When a C atom (in C6H18N3Zr; bonded to 3 H and N; one of 6 alike) of reacted Zr(NMe2)4 (split into C6H18FN3Zr (with F from the slab, on O and Si) and C2H6N (on Si)) on α-cristobalite SiO2(101) surface with 4.9 F atoms per nm² (coverage = 0.61/nm2) is calculated with HSE06 ΔSCF on r²SCAN+rVV10 geometries (remark: its lab check passed, but had no case like this; other products may be lower), the C 1s BE (vs. E_vac of the adsorbate-free surface, one-point calibration to experiment) is 292.09 eV.